Pd3Ni3Ag2AuIn6 [#146] | DFT-LDA | N(E) within ~0.4 eV of EF: 0.492 states/eV per atom
Ir4Ni5 [#139], (1 1 0)-oriented surface, 22.0 Å film | r2SCAN meta-GGA | calculated band gap Eg: 0.00 eV
Pd3Au4Bi [#139], Pt_Pd defect (next to 8 Au and 4 Pd), 1 in 15 | EV93 | N(E) within ~0.4 eV of EF: 0.449 states/eV per atom
Y2SSe2 [C2/m] | PET-MAD-S 1.6 (machine-learned potential) | atomic volume: 27.7 Å3/atom
Mg3Cd3S4Te2 [#6], neutral Vac_S defect (next to 3 Cd and 1 Mg), 24-atom cell, from the pure elements | DFT (PBEsol) | defect formation enthalpy ΔHf: 2.84 eV
BaPt4Ge12 [Im-3] | vdW-DF3-opt2 | N(E) within ~0.4 eV of EF: 0.484 states/eV per atom
TiCu2, thin (10-10)-oriented layer, about 7 Å thick, with Co for the outermost Cu | DFT (PBEsol) | N(E) within ~0.2 eV of EF: 1.197 states/eV per atom | near-EF spin polarization: -23.61 % | max. atomic spin moment ms: 0.892 μ_B
B4P2AsSb [Cm], (010) surface, 6.7 Å film | HSE06 hybrid DFT | surface energy per unit area: 1.57 J/m2
W2B3 [#44] | PET-MAD-S 1.6 (machine-learned potential) | atomic volume: 9.7 Å3/atom
TlHBr2 [#140], (1 0 0)-oriented surface, 14.7 Å film | r2SCAN meta-GGA | CBM depth below vacuum: 3.28 eV
TaW4S8Se2 [Cm], sheet, 1 layer | r²SCAN+D3(BJ)-ATM | N(E) within ~0.2 eV of EF: 0.219 states/eV per atom
double perovskite In2MnNiO6, (0 1 0)-oriented surface, 5.3 Å film | DFT (PBEsol) | CBM depth below vacuum: 5.21 eV
Cs2HfBr2Cl3I [#42] | DFT (PBEsol) | atomic volume: 34.9 Å3/atom
WCo4Al [#164], (10-10)-oriented surface, 12.0 Å film | WC (remark: doubtful) | workfunction: 4.31 eV
Mg2Rh [Cmcm], (110) surface, 12.4 Å film | DFT (PBEsol) | surface energy per unit area: 1.45 J/m2
Hf10Ge7 [#162] | BEEF-vdW | N(E) within ~0.4 eV of EF: 0.554 states/eV per atom